According to DFT (r2SCAN), MoGe2(0001) (space group P6222) (slab: large) has an OH adsorption energy (r2SCAN) of -0.70 eV, a SH adsorption energy (r2SCAN) of -1.19 eV and an adsorption energy of OH relative to that of SH at the r²SCAN level of 0.49 eV. At the hybrid DFT (HSE06) level, the neutral O vacancy (VO) in ScIn2(BO3)3 (space group P-3c1) (O-rich) shows a formation enthalpy of 5.8 eV. According to DFT (r2SCAN), Ta2W2As (space group P4/nmm) has a theoretical Eg of 0.0 eV. According to HSE06+D3, BiSbS3 (space group Pnma) has a theoretical minimum direct energy gap of 1.62 eV, a theoretical band-gap energy (incl. SOC) of 1.28 eV, a crystallographic density Dx of 6.09 g/cm3 and a formation energy ΔEcp relative to the most competing phases of 2 meV atom⁻¹. At the hybrid DFT (HSE06) level, Ti16Ge8O47Te (space group P1) shows a theoretical Eg of 3.7 eV. According to DFT (r2SCAN), Zn4In (space group Cmcm) has a crystallographic density Dx of 7.43 g/cm3, a formation energy ΔEcp relative to the most competing phases of 69 meV atom⁻¹, a cohesive energy of 1.59 eV atom⁻¹ and a density of states at the Fermi energy of 0.32 per eV per atom. According to r²SCAN+U, Mg2NiMnO4 (space group P4/mmm) has a maximum magnetic moment on an individual atom of 4.15 Bohr magnetons, a magnetic polarization J of 0.00 T and an E(lowest non-FM order) − E(FM) of -91 meV per magnetic atom. At the r²SCAN+rVV10 level, PdAuBi3 (space group Pm) shows a formation energy from the elements of -0.1 eV atom⁻¹. At the DFT (r2SCAN) level, ThSn2O6 (space group C2/m) shows a net magnetization of 0.0 μB/atom. According to hybrid DFT (HSE06), CsAg5Se3 (space group P42/mnm) has a formation energy from the elements of -0.4 eV atom⁻¹. According to DFT (r2SCAN), ordered In0.75Al0.25P (space group P-43m) has a mean atomic volume of 24 Å^3/atom. According to DFT (r2SCAN), WSb2O6 (space group Pc) has a bulk modulus B of 54 GPa. According to G₀W₀@r²SCAN (with r²SCAN's spin-orbit coupling added), Li2(NH3)2Te (space group P-3m1) has a theoretical lowest direct energy gap at the G0W0 level including spin–orbit interaction of 2.71 eV and a theoretical G0W0+SOC direct–fundamental gap difference of 0.00 eV. According to r²SCAN+rVV10, NaLi3TiTeSe3(101) (space group Pnma) has a surface formation energy of 0.4 J/m2. At the r²SCAN+rVV10 level, GdCuHg7Cd3Te4Se8(010) (space group P1) shows a surface formation energy of 0.3 J/m2. At the r²SCAN+U level, GdFe15InSi15O48 (space group P1) shows a bulk modulus B of 96 GPa. At the DFT (r2SCAN) level, La2GaN3(111) (space group C2/c) shows a surface formation energy of 1.2 J/m2. According to hybrid DFT (HSE06), GaCrV3MoO9 (space group P321) has a mean atomic volume of 10 Å^3/atom. At the DFT (r2SCAN) level, Cu2O3 (space group Fdd2) shows a bulk modulus B of 118 GPa. At the DFT (r2SCAN) level, ordered Ga2Sn0.5Ge0.5S (space group I-4) shows a mean atomic volume of 24 Å^3/atom. At the DFT (r2SCAN) level, LaNi2Rh3 (space group P6/mmm) shows a bulk modulus B of 176 GPa. According to r²SCAN+rVV10, Bi3Sb2Br15 (space group Cmc21) has a theoretical Eg of 2.5 eV. At the r²SCAN+U level, FeAl10Mo9O30 (space group P1) shows a bulk modulus B of 135 GPa. According to r²SCAN+rVV10, K3SrTeBr3 (space group P4/mmm) has a mean atomic volume of 36 Å^3/atom.